| compound | symmetry | method | B0 [GPa] |
|---|---|---|---|
| W2VCN2 | C2, #5 | HSE06 | 411 |
| AuBiTe2 | R-3m | PBEsol | 70 |
| ordered Ba2AuAs0.5P0.5 | P2/m, #10 | PET-MAD-S 1.6+D3(BJ) (machine-learned potential) | 32 |
| ordered Ba0.5Sr0.5N3Cl | Pm, #6 | SevenNet-0 (machine-learned potential) | 32 |
| InAu2 | I4/mcm, #140 | PBEsol | 106 |
| KNaTeCl6 | P312 | PBEsol | 11 |
| PdPtSr4 | C2/m, #12 | PET-OMat-S (machine-learned potential) | 17 |
| Al3NiMn2 | P4/mmm, #123 | MACE-MPA-0 (machine-learned potential) | 138 |